| Crystal | System | Theory | Remark | Hf 4f7/2 binding energy (referenced to the vacuum level of the adsorbate-free surface, calibrated to one measured line) [eV] |
|---|---|---|---|---|
| bare monoclinic HfO2(001) | surface Hf atom (bonded to 5 O and H, and to 2 C of the adsorbate; 0.8 Å below the adsorbate-free surface's top heavy atom) beside intact adsorbed ZnEt2, coverage 0.95 per nm² | PBEsol ΔSCF on r2SCAN+rVV10 geometries | its lab check passed, but had no case like this; the surface is metastable, as it has a lower form; its calibration, in a metal, may not carry over; less sure for a transition metal in a compound | 21.86 |